HSE06 hybrid DFT run on a C dangling bond (backed by three Si, a C adatom over a second-layer C) near the interface of SiO2 on the polar faces of 4H-SiC, 0.4 Å into the amorphous SiO2 from interface 1, the Si face, (0001), of 4H-SiC against SiO2 (remark: one site in one model; this method missed its lab check; includes rebonding) finished: vertical 0 → +1 trap level referenced to the VBM of 4H-SiC = 0.63 eV, energy gained by relaxing the defect in charge state +1 from the geometry of charge state 0 = 1.86 eV, ΔQ (+1/0) = 2.3 amu^½ Å